With PBE+D4, we obtain for nitrogen substituting for oxygen in In2CO in R3m, no. 160 (site fraction 1/7) a density of states within about 0.4 eV of the Fermi level of 0.181 states/eV per atom.